DFT results

gas-phase reaction AlMe3(OH2) → AlMe3 + H2O by PBE0-D3(BJ) -> d$_{reactant}$(Al-O), leaving ligand 2.061 angstrom, summed Wiberg-Mayer bond order to the departing ligand 0.31, relaxed force constant of the bond that breaks 69 N/m, QTAIM charge of the leaving ligand in the reactant 0.00 e, D$_e$ (frozen fragment geometries) 84 kJ mol⁻¹